DFT results

compound	functional	remark	log10(k_obs/s⁻¹) under pseudo-first-order conditions, 100 Pa co-reactant, 200 °C	log10(k_obs/s⁻¹) under pseudo-first-order conditions, 100 Pa co-reactant, 300 °C	log10(k_obs/s⁻¹) under pseudo-first-order conditions, 100 Pa co-reactant, 400 °C
gas-phase reaction WF4 + NH3 → WF3(NH2) + HF	transition-state theory on ωB97M(2)//PBE0-D3(BJ)	not checked against measurements; the barrier from the reactants' complex may be much higher	-4.3	-3.0	-2.1